Simulation summary

[rev-vdW-DF2 on r²SCAN+rVV10 geometries] amorphous TiO2, reaction Ti-O + H2 → Ti-H + H-O of one molecule with one Ti-O bond, at one 1.92 Å bond picked as typical, with the attacked Ti bonded to 6 O, and the leaving O to 3 Ti at angles of 97° and 155° to the bond (remark: not checked against measurements; a learned potential made the glass; other bonds change too; the search is unsure in glasses with a metal): pre-reactive complex energy relative to the separated reactants (free molecule and empty glass) = 0.70 eV
[ωB97M-V//ωB97X-D3(BJ)] gas-phase dissociative ionization e⁻ + Al(NMe2)3 → Al(NMe2)2 + NMe2⁺ + 2 e⁻ (remark: not checked against measurements; a ground state's spin is unsure; the ion is taken intact, though it has a lower isomer): thermochemical threshold at 0 K = 12.90 eV